Calculated properties

## Ag2Cu2TeO6 in C2/m, (010) surface, 4.4 Å film
DFT-r2SCAN results
remark: not the ground state
maximum local spin moment: 0.541 Bohr magnetons

## tetragonal IrNiCu2 in P4mm, (110) surface, 7.4 Å thick film
r²SCAN+rVV10 results
calculated band gap: 0.00 eV

## La6GeSe5 in C2/m
r²SCAN+SOC results
average DOS within approximately ±0.4 eV of the Fermi level: 0.497 states/eV per atom

## Ta2Mo3S10, neutral S-on-Mo antisite (site 3 of 3) in a sheet, 30-atom cell
DFT-PBEsol results
remark: doubtful: it relaxed to a cell whose proportions differ from the given one's by over 8%
E_vac − EF: 5.72 eV

## hexagonal Nb2PtGa3 in P63/mmc, V(Nb)^{×}, supercell of 36 atoms
DFT-r2SCAN results
avg. 1NN radial relaxation around the defect (+ outward, − inward): 0.002 Å
maximum host-atom displacement Δr_max: 0.056 Å

## monoclinic Sc6IrAg5 in C2/m, Sc(Ag)^{×} (site 2 of 3), pure-element reservoirs, 36-atom supercell
optPBE-vdW results
remark: doubtful: it includes the strain energy of another functional's geometry
E_form: 1.27 eV

## orthorhombic MgScPt in Pnma, (001) surface, 8.3 Å thick film
DFT-r2SCAN results
average nearest-neighbor distance: 2.642 Å
film thickness t from the outermost nuclear positions: 6.686 Å
minimum interatomic distance: 2.590 Å

## Ta3W in P4/mmm
PET-MAD-S 1.6 (machine-learned potential) results
bulk modulus K: 158 GPa

## tetragonal Ca2HfPt4Ga3 in P-4m2, Hf(Pt)^{×} (site 2 of 3), supercell of 30 atoms
r²SCAN+SOC results
average DOS within approximately ±0.4 eV of the Fermi level: 0.526 states/eV per atom

## Mg4Pt2PdIn in C2/m
PET-MAD-S 1.6 (machine-learned potential) results
volume per atom: 16.8 Å^3/atom

## tetragonal Ti3Ru4Al in I4/mmm, (100) surface, 6.4 Å thick film
DFT-r2SCAN results
average DOS within approximately ±0.2 eV of the Fermi level: 0.720 states/eV per atom

## orthorhombic MnFe14Ge in Cmmm, Ge(Fe)^{×} (site 4 of 6), pure-element reservoirs, 32-atom supercell
MACE-MPA-0 (machine-learned potential) results
E_form: -0.36 eV

## RbMgBi in P4/nmm
DFT (LDA) results
calculated lowest direct bandgap: 0.304 eV

## rhombohedral Mg3CdZn2S6 in R3m, Cl(S) (site 5 of 6), 1 of 18 replaced
DFT-HSE06 results
calculated gap between the highest occupied and lowest unoccupied levels: 0.000 eV

## KTiS2 in R3m, (11-20) surface, 7.1 Å film
TM results
remark: doubtful: it includes the strain energy of another functional's geometry
surface energy γ: 0.41 J/m^2

## tetragonal InAl8 in I4/mmm, V(Al)^{×} (next to 11 Al and 1 In), supercell of 27 atoms
DFT (LDA) results
remark: doubtful
average DOS within approximately ±0.4 eV of the Fermi level: 0.383 states/eV per atom

## monoclinic CsVSe2 in C2/c, (100) surface, 10.5 Å thick film
r²SCAN+D3(BJ)-ATM results
remark: doubtful: it includes the strain energy of another functional's geometry
surface energy γ: 0.26 J/m^2

## orthorhombic NbRhPt3 in Cmcm, (001) surface, 3.9 Å thick film
DFT-r2SCAN results
average nearest-neighbor distance: 2.582 Å
film thickness t from the outermost nuclear positions: 2.007 Å
minimum interatomic distance: 2.512 Å

## Ga4Al2PAs5 in P1, neutral H interstitial, 24-atom cell
DFT-HSE06 results
calculated largest eigenvalue gap in the neighborhood of the Fermi level: 1.314 eV
calculated gap between the highest occupied and lowest unoccupied levels: 0.000 eV

## trigonal Hg2ZnSe3 in P3m1, (11-20) surface, 10.5 Å thick film
DFT-r2SCAN results
EA: 4.69 eV

## tetragonal MgCo3Al2 in P4/mmm, (110) surface, 4.0 Å thick film
DFT-PBEsol results
average DOS within approximately ±0.2 eV of the Fermi level: 1.121 states/eV per atom
degree of spin polarisation around EF: -53.16 %
maximum local spin moment: 1.338 Bohr magnetons

## tetragonal ordered Cd0.8Zn0.2S in I-4, As(S) (next to 4 Cd), 1 of 15 replaced
DFT-r2SCAN results
net spin magnetic moment per cell: 0.999 Bohr magnetons
maximum local spin moment: 0.283 Bohr magnetons

## rhombohedral LaPtPdIn in R3m
DFT-r2SCAN results
average DOS within approximately ±0.4 eV of the Fermi level: 0.477 states/eV per atom

## rhombohedral Sc2SbTe in R-3m, V(Sc)^{×}, pure-element reservoirs, 28-atom supercell
DFT-r2SCAN results
E_form: 1.25 eV

## monoclinic SrAg6Zn6 in C2/m, V(Ag)^{×} (site 1 of 3), pure-element reservoirs, 26-atom supercell
AM05 results
remark: doubtful: it includes the strain energy of another functional's geometry
E_form: 1.67 eV

## orthorhombic Sr3Zn6Ga3PbGe2 in Fmm2
MS-PBEl results
remark: doubtful: it includes the strain energy of another functional's geometry
mixing energy relative to SrZn2GaGe and SrZn2GaPb in the I4mm structure: 1.736 meV atom⁻¹

## stannite Cu2HgSiTe4, Ru(Si), 1 of 5 replaced
DFT-PBEsol results
ΔE_sub: 1.17 eV

## Cd3ZnSeTe3 in Pmm2, Ga substituting for Cd (next to 1 Se and 3 Te), 1 in 12
vdW-DF2 results
remark: doubtful
net spin magnetic moment per cell: 0.498 Bohr magnetons
maximum local spin moment: 0.097 Bohr magnetons

## hexagonal BaAuGe in P63/mmc
BEEF-vdW results
average DOS within approximately ±0.4 eV of the Fermi level: 0.736 states/eV per atom

## rhombohedral HfNiSi in R-3m
DFT-PBEsol results
volume per atom: 16.0 Å^3/atom

## trigonal Ba3Sc2TaO9 in P-3m1, V(Ba)^{×} (site 2 of 2), supercell of 30 atoms
DFT-PBEsol results
average DOS within approximately ±0.4 eV of the Fermi level: 0.741 states/eV per atom

## Pd2Au6Al, (100)-oriented film, film thickness ~14 Å, plane indexed on the ordered lattice, Ag replacing the outermost Au atoms
AM05 results
average DOS within approximately ±0.2 eV of the Fermi level: 0.326 states/eV per atom